First-principles data

DFT-r2SCAN run on Mg₂GaGe (Amm2, No. 38) finished: electrical resistivity at 300 K = 11.5 μΩ cm
DFT-PBEsol run on TiAlC₂ (P4/mmm, No. 123), in the HfAlC₂ lattice finished: electrical resistivity at 300 K = 38.7 μΩ cm
DFT-PBEsol run on Ti₅Rh₃ (P4/mmm, No. 123) finished: electrical resistivity at 300 K = 48.3 μΩ cm
DFT-r2SCAN run on HfMgAl₂ (P4/mmm, No. 123), in the HfZnAl₂ lattice finished: electrical resistivity at 300 K = 5.5 μΩ cm